(01-12) surface of α-AlF3 at its hexacoordinate site, reaction Al(acac)* + F* + Sn(acac)2(g) → Al(acac)2* + SnF(acac)(g) at a top Al atom (originally bonded to 6 F), lateral cell area of 1.92 nm²; HSE06-D3(BJ)//r²SCAN+rVV10 (remark: not checked against measurements; a state may be metastable); ΔE_rxn for the ligand-uptake step: -0.12 eV
ZrO2(-111) (monoclinic, fluorinated surface, 18.0 F/nm²), reaction Zr* + F* + HNMe2(g) → Zr(NMe2)* + HF(g) at a top Zr atom (originally bonded to 6 F; already out on the surface, 6.4 Å from its lattice site), after surface restructuring, in a cell of 1.33 nm²; r²SCAN+rVV10 (remark: not checked against measurements; includes a rearrangement of the surface; the surface has many rebuilt forms, and lower ones may exist; the surface is metastable, as it has a lower form); ΔE_rxn for the ligand-uptake step: 0.72 eV
HfF4(-111) slab, reaction HfH* + F* + SiH4(g) → HfH2* + SiH3F(g) at a top Hf atom (originally bonded to 6 F), lateral cell area of 1.78 nm²; HSE06-D3(BJ)//r²SCAN+rVV10 (remark: not checked against measurements); ΔE_rxn for the ligand-uptake step: 0.99 eV
(100) ScF3 at the fivefold site, reaction Sc* + THF(g) → Sc(THF)* at a top Sc atom (originally bonded to 5 F), lateral cell area of 1.62 nm²; HSE06-D3(BJ)//r²SCAN+rVV10 (remark: not checked against measurements; includes a rearrangement of the surface); ΔE_rxn for the ligand-uptake step: -1.78 eV
GaF3(01-12) with one added GaF3 unit, reaction Ga(OCH3)* + F* + Si(CH3)3(OCH3)(g) → Ga(OCH3)2* + SiF(CH3)3(g) at the added Ga atom (originally bonded to 6 F), 2.01 nm² cell; rev-vdW-DF2//r²SCAN+rVV10 (remark: not checked against measurements; a state may be metastable); ΔE_rxn for the ligand-uptake step: -0.73 eV
fluorinated bixbyite Y2O3(111), F areal density 3.1 × 10¹⁴ cm⁻², reaction Y(NMe2)2* + F* + Ga(NMe2)3(g) → Y(NMe2)3* + GaF(NMe2)2(g) at a top Y atom (originally bonded to 3 O and 3 F), lateral cell area of 1.94 nm²; rev-vdW-DF2//r²SCAN+rVV10 (remark: not checked against measurements; a state may be metastable); ΔE_rxn for the ligand-uptake step: 1.62 eV
LaCl3(10-10) slab, reaction La* + en(g) → La(en)* (en = ethylenediamine) at a top La atom (originally bonded to 8 Cl), lateral cell area of 1.96 nm²; rev-vdW-DF2//r²SCAN+rVV10 (remark: not checked against measurements); ΔE_rxn for the ligand-uptake step: -1.81 eV
(-111)-oriented β-ZrF4 surface, reaction Zr(NH3)* + NH3(g) → Zr(NH3)2* at a top Zr atom (originally bonded to 6 F), lateral cell area of 1.80 nm²; r²SCAN+rVV10 (remark: not checked against measurements; a state may be metastable); ΔE_rxn for the ligand-uptake step: -1.01 eV
CdF2(111) slab, reaction Cd* + F* + Ga(NMe2)3(g) → Cd(NMe2)* + GaF(NMe2)2(g) at a top Cd atom (originally bonded to 7 F), lateral cell area of 1.50 nm²; HSE06-D3(BJ)//r²SCAN+rVV10 (remark: not checked against measurements; a state may be metastable); ΔE_rxn for the ligand-uptake step: 0.21 eV
fluorine-passivated α-Al2O3(0001) with 10.2 fluorine atoms per nm², reaction Al* + F* + H2O(g) → Al(OH)* + HF(g) at a top Al atom (originally bonded to 3 F and 3 O), after surface restructuring, in a cell of 1.37 nm²; ωB97M-V//r²SCAN+rVV10 (remark: not checked against measurements; the surface has many rebuilt forms, and lower ones may exist); ΔE_rxn for the ligand-uptake step: -0.21 eV
(01-12) CrF3 at the fivefold site, reaction CrCl* + F* + SiCl4(g) → CrCl2* + SiFCl3(g) at a top Cr atom (originally bonded to 5 F), lateral cell area of 1.27 nm²; HSE06-D3(BJ)//r²SCAN+rVV10 (remark: not checked against measurements; a state may be metastable); ΔE_rxn for the ligand-uptake step: -0.16 eV
BaF2(111) slab, reaction Ba* + F* + H(Me2amd)(g) → Ba(Me2amd)* + HF(g) (Me2amd = N,N'-dimethylacetamidinate) at a top Ba atom (originally bonded to 7 F), lateral cell area of 1.48 nm²; ωB97M-V//r²SCAN+rVV10 (remark: not checked against measurements); ΔE_rxn for the ligand-uptake step: 1.30 eV
pristine bixbyite Sc2O3(111) surface, reaction Sc(hfac)* + Hhfac(g) → Sc(hfac)2* + H* (on O) at a top Sc atom (originally bonded to 5 O), lateral cell area of 1.67 nm²; rev-vdW-DF2//r²SCAN+rVV10 (remark: not checked against measurements; a state may be metastable); ΔE_rxn for the ligand-uptake step: -1.76 eV
δ-ZnCl2(100), reaction Zn* + Cl* + HI(g) → ZnI* + HCl(g) at a top Zn atom (originally bonded to 4 Cl), 1.82 nm² cell; r²SCAN+rVV10 (remark: not checked against measurements); ΔE_rxn for the ligand-uptake step: -0.25 eV
(01-12) FeF3 at the fivefold site, reaction FeCl2* + F* + HCl(g) → FeCl3* + HF(g) at a top Fe atom (originally bonded to 5 F), lateral cell area of 1.33 nm²; rev-vdW-DF2//r²SCAN+rVV10 (remark: not checked against measurements; a state may be metastable); ΔE_rxn for the ligand-uptake step: 0.64 eV
pristine rutile TiO2(110), reaction Ti(Me2amd)2* + H(Me2amd)(g) → Ti(Me2amd)3* + H* (on O) (Me2amd = N,N'-dimethylacetamidinate) at a top Ti atom (originally bonded to 5 O), lateral cell area of 1.15 nm²; ωB97M-V//r²SCAN+rVV10 (remark: not checked against measurements; a state may be metastable; crowded by its periodic images; sensitive to the slab's thickness); ΔE_rxn for the ligand-uptake step: 0.60 eV